Computed values

1. AgAu3La2Si4 in P-4m2, no. 115, Pd_Au defect (5-fold site), 1 out of 12: r²SCAN+SOC (remark: doubtful: it includes the strain energy of another functional's geometry) substitution energy -0.73 eV
2. Cu2C3S3 in P-1, no. 2, Pd_Cu defect (site 3 of 3), 1 out of 8: PBEsol substitution energy -0.01 eV
3. Ir2Ni3Cu3Al8 in P4mm, Li substituting for Cu (next to 8 Al, 1 Cu and 5 Ir), 1 in 6: PBEsol substitution energy -0.38 eV
4. Ga4InPt3La2 in C222, no. 21, Pb_Ga defect (site 1 of 3), 1 out of 12: r2SCAN substitution energy 1.15 eV
5. ordered Ga0.2Al0.8P0.2As0.8 in P1, no. 1, Sb_As defect (site 4 of 4), 1 out of 12: r²SCAN+D3(BJ)-ATM substitution energy 1.02 eV
6. GaBiTeO6 in P312, no. 149, Al_Ga defect, 1 out of 6: r²SCAN+D3(BJ) substitution energy -3.09 eV
7. GaCu8Y3 in Cm, no. 8, Sc_Y defect (next to 12 Cu, 1 Ga and 3 Y), 1 out of 9: r2SCAN substitution energy -0.04 eV
8. InIr2Sc in P4/mmm, no. 123, Au_Ir defect, 1 out of 16: r²SCAN+SOC (remark: doubtful: it includes the strain energy of another functional's geometry) substitution energy 0.43 eV
9. WNbS4 in Cm, no. 8, vanadium-for-Nb substitution (site 1 of 2), 1 out of 6: r2SCAN (remark: doubtful: it includes the strain energy of another functional's geometry) substitution energy 0.16 eV
10. MoW12Ta3 in C2/m, no. 12, Zr_W defect (site 5 of 6), 1 out of 36: HSE06 (remark: doubtful) substitution energy 1.05 eV
11. rhombohedral FeBiO3 in R3c, no. 161, Mn_Bi defect, 1 out of 6: r2SCAN substitution energy -0.52 eV
12. Sb4Te3 in R-3m, no. 166, Ti_Sb defect (6-fold site), 1 out of 16: HSE06 (remark: doubtful: it includes the strain energy of another functional's geometry) substitution energy -1.69 eV
13. chalcopyrite AlAgS2 in I-42d, no. 122, Lu_Ag defect, 1 out of 8: AM05 (remark: doubtful: it includes the strain energy of another functional's geometry) substitution energy 0.49 eV
14. Ag2SrGeS3Se in P1, no. 1, P_S defect (site 3 of 3), 1 out of 12: PBEsol substitution energy 1.26 eV
15. NiCoLaAs2 in Cmme, no. 67, Ga_As defect (4-fold site), 1 out of 12: r²SCAN+SOC substitution energy 0.87 eV
16. Al3Sc5 in C2/m, no. 12, Ga_Al defect (next to 12 Sc), 1 out of 12: HSE06 substitution energy -0.30 eV
17. ordered Cd0.25Zn0.75S0.625Te0.375 in P3m1, no. 156, Al_Zn defect (site 5 of 6), 1 out of 18: r2SCAN substitution energy 0.95 eV
18. Ti4AuZnC2 in P-6m2, Al substituting for Zn, 1 in 4: HSE06 substitution energy -0.69 eV
19. MgLaCuGa in F-43m, Ag substituting for Mg, 1 in 8: HSE06 substitution energy 0.30 eV
20. MoTa2HfC3 in R3m, no. 160, Ti_Ta defect (site 1 of 2), 1 out of 8: r2SCAN substitution energy -0.51 eV
21. Sr3SiO5 in P4/ncc, no. 130, In_Sr defect (6-fold site), 1 out of 12: LDA (remark: doubtful: it includes the strain energy of another functional's geometry) substitution energy 4.94 eV
22. Fe3MnSi4 in R3, no. 146, Ga_Si defect (next to 6 Fe, 1 Mn and 6 Si), 1 out of 16: PBEsol substitution energy 1.21 eV
23. B4C in Cm, no. 8, Ge_C defect (site 1 of 3), 1 out of 12: r2SCAN substitution energy 2.27 eV
24. ordered TaW0.5Mo0.5Se4 in P3m1, no. 156, Nb_Ta defect (site 2 of 2), 1 out of 6: rVV10 substitution energy -0.20 eV
25. LaAcRb2S4 in P2/m, no. 10, Sb_S defect (next to 2 Ac, 1 La and 3 Rb), 1 out of 16: r2SCAN substitution energy 3.91 eV
26. α-GeTe in R3m, Co substituting for Ge, 1 in 16: AM05 (remark: doubtful: it includes the strain energy of another functional's geometry) substitution energy 1.92 eV
27. ordered Mg0.75Zn0.25O in P-43m, no. 215, Ga_Zn defect, 1 out of 4: r2SCAN (remark: doubtful) substitution energy 0.84 eV
28. Sn3HfS7Se in Cm, no. 8, Sb_S defect (site 5 of 7), 1 out of 14: HSE06+D3(BJ) (remark: doubtful: it includes the strain energy of another functional's geometry) substitution energy 2.52 eV
29. AlGa6La in P4/mmm, no. 123, Sn_Ga defect (next to 2 Al and 3 Ga), 1 out of 24: SOGGA (remark: doubtful: it includes the strain energy of another functional's geometry) substitution energy 0.46 eV
30. NaLa2FeO6 in R-3, Co substituting for Fe, 1 in 4: vdW-DF-cx (remark: doubtful: it includes the strain energy of another functional's geometry) substitution energy 1.88 eV
31. InLa2MgN in P4/mmm, no. 123, Cd_Mg defect, 1 out of 6: HSE06 substitution energy 0.68 eV
32. Heusler InPd2Sc, Ni_Pd defect, 1 out of 16: HSE06 substitution energy 1.16 eV